Formula  Space group  System  Functional  Remark  Result
Sr2RhPtN (strontium rhodium platinum nitride)  P4/mmm, no. 123  -  GGA-PBEsol  -  bulk modulus B0 84 GPa
Sc2SnN (scandium tin nitride)  P6_3/mmc, no. 194  neutral native N interstitial (N_i), 32-atom cell, chemical potentials of the pure elements  HSE06  doubtful: it includes the strain energy of another functional's geometry  E_form 0.2 eV
MgTaRuIr intermetallic  F-43m, no. 216  (110) slab, 15.4 Å slab  GGA-PBEsol  -  electron work function 4.5 eV
MAX-phase Ti2GaC  -  Li-for-Ga substitution (Li_Ga), 1 in every 8 substituted  PET-OMAD-S (machine-learned potential)  -  substitution energy 1.7 eV
OsRuRh8 intermetallic  P2/m, no. 10  -  r²SCAN  -  atomic volume 14 Å^3/atom
TlCdCrCl6 (thallium cadmium chromium chloride)  P312, no. 149  neutral Cl vacancy (V_Cl), cell size N_atoms = 27  r2SCAN+rVV10  -  total spin magnetic moment of the cell 10 μ_B; largest on-site spin moment 3.545 μ_B
Mg2Y3Au2AgIn (110)  Amm2, no. 38  7.7 Å slab  optPBE-vdW  -  mean density of states in a window of roughly ±0.2 eV centred on EF 0.807 states/eV per atom
AgCuSnTe3 (silver copper tin telluride)  P2_1/m, no. 11  (010) slab, 4.3 Å slab  GGA-PBEsol  -  EA 4.5 eV